Computed values

As measured, MoO3 (phase not stated) has a formation enthalpy of -745.6 kJ/mol (298 K, nonstoichiometric compound). At the r²SCAN level, MoO3 (P6/mmm, hexagonal) shows an energy of formation of -1.96 eV per atom.
According to PBE, La2AlGaSe6 (R3) has an energy of formation of -1.22 eV per atom.
At the PBE level, GaInPAs (R3m, rhombohedral) shows an energy of formation of -0.29 eV per atom.
At the SevenNet-l3i5 (machine-learned potential) level, Al2Ga3P3As2 (Imm2, orthorhombic) shows an energy of formation of -0.47 eV per atom.
According to PET-OMAD-S (machine-learned potential), ordered Cd0.5Zn0.5Te (R3m, rhombohedral) has an energy of formation of -0.37 eV per atom.
According to LDA, Al2NiTi3Zr3 (Amm2, orthorhombic) has an energy of formation of -0.29 eV per atom.
At the RPBE level, Sn2CuAu (P-3m1, trigonal) shows an energy of formation of -0.02 eV per atom.
At the PBEsol level, SnGe2SeTe2 (P3m1) (remark: doubtful: it includes the strain energy of another functional's geometry) shows an energy of formation of -0.20 eV per atom.
At the PET-MAD-S 1.6 (machine-learned potential) level, YGa3 (P63/mmc) shows an energy of formation of -0.56 eV per atom.
Measurements on GeBi2Te4 (R-3m) find a formation enthalpy of -114 kJ/mol. At the r²SCAN+rVV10 level, GeBi2Te4 (R3m) shows an energy of formation of -0.18 eV per atom.
At the PET-OMat-S (machine-learned potential) level, YP2 (Pnma, orthorhombic) shows an energy of formation of -0.96 eV per atom.
At the r²SCAN+rVV10 level, MoSSe (P-3m1, trigonal) (remark: doubtful: it includes the strain energy of another functional's geometry) shows an energy of formation of -0.89 eV per atom.
At the r²SCAN level, Sn2CdCaO6 (R3, rhombohedral) shows an energy of formation of -2.10 eV per atom.
At the SevenNet-0 (machine-learned potential) level, Zn6S4TeSe (R3, rhombohedral) shows an energy of formation of -0.70 eV per atom.
According to PET-MAD-S 1.6 (machine-learned potential), ordered Cs0.75Rb0.25F (Pm-3m, cubic) has an energy of formation of -2.87 eV per atom.
At the PBE+D3(BJ) level, a freestanding sheet of AlIn3Sb2Bi2 (Fmm2, orthorhombic) (1 layer) shows an energy of formation of 0.28 eV per atom.